Calculated properties

Crystal; Symmetry; Case; Functional; Remark; Result
the gas-phase ion-pair formation e⁻ + BMe(OiPr) → B(OiPr)⁺ + CH3⁻ + e⁻; -; -; PBE0-D3(BJ)//ωB97X-D3(BJ); not checked against measurements; thermochemical threshold at 0 K 11.08 eV
SiH2OH(ads) → SiHOH(ads) + H(ads) on the Ru(10-11) surface; -; -; optB88-vdW//rev-vdW-DF2; "the same calculation in rev-vdW-DF2 missed its lab check; the barrier may be far too high, as the path may not begin at the reactant's lowest pose"; activation barrier relative to the adsorbed reactant 0.42 eV
amorphous phase of In-Ga-Zn-O with 10:1:1 cation stoichiometry; -; "O atom (bonded to 4 In; 3.48 Å from the defect) at an O vacancy holding one H (charge +1; as H on metal; the missing O was bonded to 2 In and 1 Ga; nearest metals Ga at 2.0 Å, In at 2.4 Å, In at 2.7 Å, In at 3.1 Å and In at 3.3 Å)"; HSE06 on r²SCAN geometries; "such values missed their lab check; a learned potential made the glass"; ¹⁷O NMR quadrupolar coupling parameter C_Q 2.76 MHz
adsorbed tin cluster of 4 atoms on clean MgO(100); -; most stable structure that is 3D or stands on the surface; r²SCAN+rVV10; -; "shortest Sn-Sn internuclear distance in the cluster 2.74 Å; closest contact with a surface O atom 2.27 Å; Q_Bader of the cluster -0.27 e; m_s of the cluster (Hirshfeld, net) 0.0 Bohr magnetons; cluster–substrate binding energy excluding the relaxation of the detached cluster (positive = bound) 2.66 eV"
F–Si(100)(2×1) with one Si–F bond per dimer atom; -; "surface F atom (bonded to Si, and to Zr of the adsorbate; level with the adsorbate-free surface's top heavy atom; one of 2 alike) beside reacted ZrCl4 (split into Cl3FZr (with F from the slab, on F) and Cl (on Si)), θ = 0.85 nm⁻²"; PBEsol ΔSCF on r²SCAN+rVV10 geometries; "its lab check passed, but had no case like this; other products may be lower"; F 1s binding energy (referenced to the vacuum level of the adsorbate-free surface, calibrated to one measured line) 691.95 eV
amorphous In-Zn-O with In:Zn = 1:2; -; "O atom (bonded to 1 In and 3 Zn; 3.72 Å from the defect) at an O vacancy (charge 0; the missing O was bonded to 3 In and 1 Zn; nearest metals In at 1.2 Å, Zn at 2.1 Å, In at 2.3 Å, In at 3.1 Å and In at 3.2 Å)"; DFT-r2SCAN; "such values missed their lab check; a learned potential made the glass; the structure isn't a minimum in HSE06; the sign means little, as η is near 1"; "¹⁷O NMR quadrupolar coupling parameter C_Q 1.93 MHz; electric field gradient asymmetry parameter 0.96"
wurtzite ZnO; -; zinc-site palladium (Pd_Zn), total spin moment of 3 μB in the +1 charge state and 2 μB in the 0 charge state; DD-r²SCAN; such values missed their lab check; "full width at half maximum of the emission band at 0 K for electron capture at charge +1 0.41 eV; photoluminescence linewidth at 0 K for recombination of a valence-band hole with the defect in charge state 0 0.39 eV"
AlN; P63mc; N vacancy at the threading edge (a-type) dislocation, Burgers vector 1/3⟨11-20⟩, line along [0001], glide plane (1-100), core structure: 4 ring, one defect per 10.0 Å of line; DFT-r2SCAN; "this method missed its lab check in Si; may include the metastable core's own relaxation"; "defect–dislocation binding energy for q = +1, positive for attraction 2.37 eV; defect–dislocation binding energy for q = +3, positive for attraction 4.20 eV; defect–dislocation binding energy for q = +2, positive for attraction 3.71 eV; defect–dislocation binding energy for q = 0, positive for attraction 3.52 eV; defect–dislocation binding energy for q = -1, positive for attraction 4.85 eV"